First-principles data

Q: What does DFT-HSE06 give for a Pd-on-Ta substitution (Pd_Ta) in Ta2O5 glass (mean over sites) (remark: this method missed its lab check; a learned potential made the glass; only 2 of 6 sites gave a value)?
A: The ε_vert(-3→-4) − E_VBM is 5.24 eV and the EC − Et, vertical transition -3 → -4 is -0.36 eV.

Q: What does DFT-HSE06 give for the N self-interstitial (N_i) in Si4N2O5 glass (mean over sites) (remark: this method missed its lab check in oxides; a learned potential made the glass; HSE06 spreads holes too much in silica; often inside a band)?
A: The ε_vert(0→+1) − E_VBM is -0.25 eV and the EC − Et, vertical transition 0 → +1 is 5.78 eV.